Computed values

- AlS4W (Cmmm): SevenNet-l3i5 (machine-learned potential) formation enthalpy -0.52 eV/atom